Task: estimate the r2SCAN result for substitutional lanthanum on an nickel site in a-Ni50Zr50 (averaged over sites) (remark: not checked against measurements; a learned potential made the glass; only 1 site gave a value; sites were chosen for an easy hop of the host's atom).
Answer: migration barrier into a neighboring Ni vacancy 0.16 eV